DFT results

| crystal | space group | case | functional | remark | result |
|---|---|---|---|---|---|
| elementary step CHNH* → CNH* + H* on the Si-terminated (210) surface of TiSi (cell with b < c < a) | - | - | r2SCAN+rVV10//rev-vdW-DF2 | not checked against measurements | reaction energy (each species adsorbed separately) 0.47 eV |
| α-aluminium oxide | - | V_O-H_i, charge -1, C1 symmetry, local vibrational mode: the 3rd highest of 3 | HSE06 at r2SCAN's lattice | - | harmonic wavenumber 955 cm-1 |
| gas-phase dissociation C5Me5H⁺ → C9H13 (SMILES CC1=C(C)C(C)=C(C)[CH]1) + CH3⁺ | - | parent molecule: pentamethylcyclopentadiene | ωB97M-V//ωB97X-D3(BJ) | not checked against measurements | dissociation energy at 0 K 5.60 eV |
| aqueous cleavage of the Si-O bond of SiF2-O in the ring SiF2O(SiH2O) (a cluster model of strained SiO2) by F⁻ | - | with 3 extra explicit water molecules and 1 M etchant, via an associative route other than the lowest route identified | ωB97M-V/SMD//B3LYP-D4 | this method missed its lab check; rough, as a constrained structure stands in for a saddle | Gibbs energy barrier at 25 °C (largest rise from the reactants or any minimum reached first) 45.3 kJ/mol |
| gaseous InF | - | - | ωB97M-V//PBE0-D3(BJ) | - | ground-state spin multiplicity 1 |
| layered hexagonal GaN alloyed with Zn and Si (4.17% and 4.17% of the cation sublattice, respectively), flat layers imposed | - | cell and ions relaxed to zero stress, single Ga44Zn2Si2N48 SQS cell | r2SCAN+rVV10 | - | mean Bader charge of Ga 1.71 e; mean Bader charge of Zn 1.14 e; mean Bader charge of Si 3.12 e; mean Bader charge of N -1.74 e |
| cubic molybdenum (Mo) | Im-3m, #229 | bound vacancy–sulfur pair, S coordinated by 13 Mo | r²SCAN | - | shortest S-Mo distance 2.53 Å; distance of S from the nearest ideal Mo site (a vacated one) 0.33 Å |
| clean (0001) surface of ruthenium | - | reaction [C6H17N2Si]* + MoO2Cl2 → Cl* + [C6H17N2Si]MoO2Cl* at a full inhibitor layer of bis(dimethylamino)dimethylsilane (bound by SiMe2(NMe2)2 → SiC6H17N2* + ½ H2; 1.9 per nm²), in-plane cell area 1.57 nm² | r2SCAN+rVV10 | not checked against measurements | reaction energy (from the separated reactants to the adsorbed products) -1.11 eV |
| hexagonal Hf5NiSn3 | P6_3/mcm, #193 | geometry optimized at the r²SCAN level | r2SCAN+SOC + Boltzmann transport with a constant relaxation time | the same calculation in r2SCAN missed its lab check on Hall coefficients for a constant mean free path; a component's sign depends on the scattering that is assumed; so anisotropic that a polycrystal's value can lie far from the mean | ordinary weak-field Hall coefficient at 295 K (negative if electron-like) (field along a) -2.36 ×10⁻¹⁰ m³/C; ordinary weak-field Hall coefficient at 295 K (negative if electron-like) (field along c) -11.1 ×10⁻¹⁰ m³/C; ordinary weak-field Hall coefficient at 295 K (negative if electron-like) (averaged over directions) -5.28 ×10⁻¹⁰ m³/C |
| Hf0.5Zr0.5O2, tetragonal, S.G. P42/nmc, cation sites 6.25% Y and 6.25% Ta | - | cell and ions relaxed to zero stress, single Hf14Zr14Y2Ta2O64 SQS cell | r2SCAN+rVV10 | not checked against measurements | mean optical permittivity 4.91 |
| SiH3(NiPr2) adsorbed on Si(100)-(2×1), with one OH and one H on each dimer, and every OH on the same side of the row | - | coverage 0.85 per nm², intact | r2SCAN+rVV10 | not checked against measurements | adsorption energy (negative if bound) -0.71 eV |
| aqueous cleavage of the Zn-O bond of Zn(OH)(H2O)2-OZn(OH)(H2O)2 (a cluster model of an oxide of In, Ga, Zn or Sn, such as IGZO or ITO) by acetic acid | - | with 3 extra explicit water molecules and 1 M etchant, route where the new group first attaches to the metal | ωB97M-V/SMD//B3LYP-D4 | this method missed its lab check; includes the metal's uptake of water; the metal may hold too few waters; forms with a further bridge, which can be much lower, were left out | electronic energy of the reactant complex relative to the separated reactants -107.4 kJ/mol; electronic energy of the first transition state relative to the separated reactants (Zn-O forms) -101.2 kJ/mol; electronic energy of the intermediate relative to the separated reactants (with the bond whole and a new group other than water on the metal) -117.6 kJ/mol; electronic energy of the second transition state relative to the separated reactants (Zn-O breaks) -86.5 kJ/mol; electronic energy of the product complex relative to the separated reactants -105.7 kJ/mol |
| gaseous OsO3⁺ | - | doublet, cation of: osmium trioxide | ωB97X-D3(BJ) | - | Hirshfeld charge on the Os atom 1.19 e; Hirshfeld charge on each O atom -0.06 e; Hirshfeld spin population on the Os atom 0.73; Hirshfeld spin population on each O atom 0.09 |
| the gas-phase dissociation MoCl3(OMe) → MoCl2(OMe) + Cl | - | - | PBE0-D3(BJ)//ωB97X-D3(BJ) | not checked against measurements | bond dissociation energy at 0 K 3.39 eV |
| gaseous GaH(OMe)⁻ | - | anion of: hydrido(methoxo)gallium | ωB97M-V//ωB97X-D3(BJ) | - | ground-state spin multiplicity 1 |
| amorphous oxide of Ga and Zn in the atomic ratio 1:1 | - | O atom (bonded to 1 Ga and 3 Zn; 3.88 Å from the defect) at interstitial H (charge -1; as H on metal; nearest metals Zn at 1.6 Å, Zn at 1.9 Å, Ga at 2.2 Å, Ga at 3.0 Å and Ga at 3.1 Å) | HSE06 on r2SCAN geometries | such values missed their lab check; a learned potential made the glass; usually not the lowest form at this charge | quadrupole coupling C_Q of ¹⁷O -3.52 MHz |
| the reaction MoOI* → MoO* + I* on Si-terminated hexagonal MoSi2(10-11) | - | - | r2SCAN+rVV10//rev-vdW-DF2 | this method puts whole depositions too far uphill; the surface itself rearranges | reaction energy (each species adsorbed separately) 0.27 eV |
| amorphous In-Ga-Zn-O (In:Ga:Zn = 3:2:1) | - | In atom (neighbours O at 2.11, 2.13, 2.17, 2.18, 2.20 and 2.61 Å; nearest metal Zn at 3.14 Å; 3.73 Å from the defect) at an O vacancy (charge +1; the missing O was bonded to 2 In and 2 Ga; nearest metals In at 2.1 Å, Ga at 2.3 Å, In at 2.3 Å, Ga at 2.4 Å and In at 3.0 Å) | r²SCAN | a learned potential made the glass; it may ionize in a larger cell; this form is never the stable one in HSE06 | net s spin on the atom (in its PAW sphere) 0.007 electrons; net p spin on the atom (in its PAW sphere) 0.000 electrons; net d spin on the atom (in its PAW sphere) 0.000 electrons |
| layered hexagonal phase of Al0.67Sc0.33N with silicon on 12.5% of the cation sites and a compensating cation-vacancy concentration of 4.17% of those sites, constrained to stay flat | - | cell and ions relaxed to zero stress, single Al24Sc16Si6N48 SQS cell | r2SCAN+rVV10 | not checked against measurements | lattice constant a 3.409 Å; lattice constant c 4.280 Å |
| gas-phase dissociative ionization e⁻ + Si(NMe2)2(OMe) → Si(NMe2)(OMe)⁺ + NMe2 + 2 e⁻ | - | - | ωB97M-V//ωB97X-D3(BJ) | not checked against measurements | thermochemical threshold energy at 0 K 9.84 eV |
| freestanding (11-20)-oriented film of wurtzite ZnO (P63mc, 10 cation layers thick) | - | 1 × 3 O removed and 1 × 2 N added per 29 Å² of each surface | r2SCAN+rVV10 | not checked against measurements | change from the bulk in the spacing between cation layers 1 and 2 (counted from the surface, mean of both faces) -5.2 %; change from the bulk in the spacing between cation layers 2 and 3 (counted from the surface, mean of both faces) -10.9 %; change from the bulk in the spacing between cation layers 3 and 4 (counted from the surface, mean of both faces) 3.8 %; change from the bulk in the spacing between cation layers 4 and 5 (counted from the surface, mean of both faces) -1.9 %; change from the bulk in the spacing between cation layers 5 and 6 (counted from the surface, mean of both faces) 1.2 % |
| reaction CH3CH(O)CH2N(CH2)CH2* → CH3CH(O)CH2NCH2* + CH2* on Ni-terminated δ-Ni2Si(100) (axes b < a < c) | - | - | harmonic transition-state theory on r2SCAN+rVV10//rev-vdW-DF2 | the same calculation in rev-vdW-DF2 missed its lab check on barriers | log10 of the forward rate constant in s⁻¹ (200 °C) 0.4; log10 of the forward rate constant in s⁻¹ (300 °C) 2.6; log10 of the forward rate constant in s⁻¹ (400 °C) 4.3; log10 of the backward rate constant in s⁻¹ (300 °C, per site at unit coverages) 2.5 |
| dissociative electron attachment to gas-phase PO(OH)2 producing PO(OH)⁻ and OH | - | - | B2GP-PLYP-D3(BJ)//ωB97X-D3(BJ) | not checked against measurements | thermochemical threshold energy at 0 K 2.05 eV |
| free-standing HfO2 slab (parent phase: tetragonal P42/nmc, orientation: (101), cation layers: 8) | - | hkl relative to a 3.6 Å × 3.6 Å × 5.2 Å cell, unpassivated | one-shot HSE06 on r2SCAN+rVV10 orbitals and geometries | not checked against measurements | surface energy (mean of both faces) 1.20 J/m²; energy relative to the bulk monoclinic (P21/c) phase 364.9 meV per cation; energy of the crystal that it was cut from relative to the bulk monoclinic (P21/c) phase 155.5 meV per cation |
| cubic gallium(III) phosphide | - | Ge_Ga-V_Ga, most stable configuration on the diffusion path | r²SCAN | not checked against measurements | relaxation volume (charge -2, Fermi level at the valence band top) -12.9 Å³; relaxation volume (charge -2, Fermi level at the conduction band bottom) -6.7 Å³ |
| pristine surface of amorphous InGaZnO4 | - | surface Zn atom (bonded to 3 O, and to C of the adsorbate; 1.7 Å below the adsorbate-free surface's top heavy atom) beside reacted MgCp2 (split into C5H5Mg (on O and Zn) and C5H5 (on In)), 0.86 nm⁻² coverage | r2SCAN ΔSCF on r2SCAN+rVV10 geometries | its lab check passed, but had no case like this; one small patch, and a learned potential made the glass; other products may be lower | core-level Zn 2p3/2 binding-energy shift (relative to the substrate's own line) 0.35 eV; initial-state part of the Zn 2p3/2 shift (relative to the substrate's own line) 0.61 eV; final-state (screening) part of the Zn 2p3/2 shift (relative to the substrate's own line) -0.26 eV |
| pristine tungsten (110) surface | - | one impact of a neutral 25 eV Ar atom, incident along the normal, on a line that passes 0.87 Å from W at the top and 0.84 Å from W 2.1 Å below the top, slab at 0 K | r2SCAN molecular dynamics | not checked against measurements; one trajectory, not a mean | number of the slab's bonds left broken 0.00 |
| c-indium sesquioxide | - | Na_In, charge 0, on the In site with 6 O at 2.13 to 2.23 Å, atom: In with 5 O at 2.08 to 2.21 Å, 3.4 Å from the defect | r²SCAN | - | Bader charge of In (ground state) 1.88 e; change in the Bader charge of In (from the perfect crystal) -0.06 e |
| adsorbed H2O2 on a bare β-Ga2O3 (010) surface | - | adsorbed without dissociation, 0.73/nm² | rev-vdW-DF2//r2SCAN+rVV10 | the surface is metastable, as it has a lower form; at best metastable, as a reacted form is lower in r2SCAN+rVV10 | adsorption energy (negative if bound) -2.13 eV |
| anatase TiO2 with 1 Mg for Ti and 1 O vacancy in 8 formula units | - | lowest arrangement found, stress-free, space group Cm, the ideal anatase cell's axes a ≤ b, single domain at 0 K and fixed strain | LDA | the same calculation in r2SCAN+rVV10 missed its lab check; the anatase cell is probably only metastable; the cell is polar, so this may be a frozen ferroelectric's response | lowest principal static permittivity 19.1; middle principal static permittivity 35.0; highest principal static permittivity 77.0 |
| β-trisilicon tetranitride | - | Zn_i, defects of charge +2, no scattering by free electrons or holes, mean over crystal directions | r2SCAN + T-matrix and Boltzmann transport | this method missed its lab check on dopants that give free carriers; the defect's scattering is probably a little low; this method makes the pure crystal's conductivity far too high; rough, as an atom is too loosely held to be harmonic | lattice thermal conductivity at 300 K (1e17 defects/cm³) 205 W/(m K); lattice thermal conductivity at 300 K (1e18 defects/cm³) 202 W/(m K); lattice thermal conductivity at 300 K (1e19 defects/cm³) 187 W/(m K); lattice thermal conductivity at 300 K (1e20 defects/cm³) 131 W/(m K); lattice thermal conductivity at 300 K (1e21 defects/cm³) 51.0 W/(m K) |
| an isolated pair of neutral Mg and Hf atoms | - | lowest electronic state found, relative to the separate atoms | scalar-relativistic LDA | not checked against measurements; lacks spin-orbit coupling, which matters here | interaction energy (2.6 Å apart) -0.553 eV; interaction energy (2.8 Å apart) -0.722 eV |